Simulation summary

| compound | space group | theory | result |
|---|---|---|---|
| hexagonal intermetallic Zr$_4$Zn$_3$ | P6/mmm | DFT (r2SCAN) | average volume per atom 18.8 Å³/atom |
| monoclinic CdSn$_3$Nb$_2$O$_9$ (cadmium tin niobium oxide) | Cm | DFT (r2SCAN) | magnetic moment per atom 0.00 μ_B/atom |
| monoclinic Y$_5$Ru$_2$O$_{12}$ (yttrium ruthenium oxide) | C2/m | DFT (r2SCAN) | crystal elongation from the Wulff construction 1.17; flatness of the Wulff polyhedron 1.15; largest {hkl} Wulff area fraction 48 %; area-weighted mean surface energy from the Wulff construction 1.254 J/m^2; nanoparticle formation energy (size 5 nm) -2.873 eV per atom; sphericity of the equilibrium crystal shape 0.89 |
| Cd1 Mg2 O6 W1 | #2 | hybrid DFT (HSE06) | E$_f$ -2.20 eV per atom |